First-principles data

Task: estimate the PBE-D3(BJ) result for ATO-type SiO2 at 293 K and 4 bar.
Answer: energy above the quartz form 8.5 kJ/mol per T